r2SCAN+rVV10 run on amorphous Ga2O3, reaction Ga-O + H2S → Ga-SH + H-O of one molecule with one Ga-O bond, at one 1.91 Å bond picked for a low transition state, with the attacked Ga bonded to 5 O, and the leaving O to 3 Ga at angles of 120° and 121° to the bond, in the product (remark: a learned potential made the glass; other bonds change too; the attacked bond doesn't fully break) finished: Bader charge of the attacked Ga = 1.86 e, Bader charge of the leaving O = -1.29 e, Bader charge of the molecule's S = -0.45 e, Bader charge of the transferred H = 0.62 e